First-principles data

According to optB88-vdW//r²SCAN+rVV10, the reaction C7H5O* + H2O → benzaldehyde + OH* at a full inhibitor layer of benzaldehyde (bound by benzaldehyde → C7H5O* + ½ H2; 2.5 per nm²) on bare Ru(0001) (1.57 nm² cell) (remark: r2SCAN+rVV10 missed its lab check on layers' densities and losses) has an E_TS relative to the separated reactants of 0.62 eV, a ΔE_rxn (separated reactants → adsorbed products) of -1.04 eV, a ΔE_rxn (separated reactants → separated products) of 2.04 eV and a product desorption energy of 3.08 eV.

According to rev-vdW-DF2//r²SCAN+rVV10, the reaction AlMe2(OiPr) → AlMe(OiPr)* + Me* (AlMe2(OiPr) = isopropoxodimethylaluminium) at a full inhibitor layer of (dimethylamino)trimethylsilane (bound by SiMe3(NMe2) → SiC5H14N* + ½ H2; 2.0 per nm²) on clean W(110) (cell footprint 1.48 nm²) (remark: not checked against measurements; from a constrained structure, not a true saddle; the top may be a constrained point on the way into the layer) has an E_TS relative to the separated reactants of 0.21 eV and an inhibitor-induced shift in transition-state energy (inhibited minus uninhibited surface, each at its best site) of 2.76 eV.

At the optB88-vdW//r²SCAN+rVV10 level, the reaction Mo(C6H6)2 → Mo(C6H6)* + C6H6 on SiOCH, modeled as methylated amorphous SiO2 with 2.8 Si-CH3 and 1.4 OH per nm² (cell footprint 1.45 nm²) (remark: r2SCAN+rVV10 missed its lab check on barriers; a lower path may exist; a structure isn't fully relaxed; from a constrained structure, not a true saddle; one patch of a glass that a learned potential made; the slab may have a lower form) shows an E_TS relative to the separated reactants of 0.48 eV.

At the rev-vdW-DF2//r²SCAN+rVV10 level, the reaction Ru(EtCp)2 → C14H17Ru* + H* (by C-H scission; Ru(EtCp)2 = bis(ethylcyclopentadienyl)ruthenium) at a full inhibitor layer of 3-hexyne (bound by hexyne → C6H9* + ½ H2; 2.7 per nm²), less one molecule per cell, on clean Cu(111) (cell footprint 1.48 nm²) (remark: not checked against measurements; the inhibitors move aside, over an unknown barrier) shows an E_TS relative to the separated reactants of 0.92 eV, an activation barrier from the adsorbed state of 1.81 eV, an inhibitor-induced shift in transition-state energy (inhibited minus uninhibited surface, each at its best site) of 0.57 eV and a ΔE_rxn (separated reactants → adsorbed products) of 0.04 eV.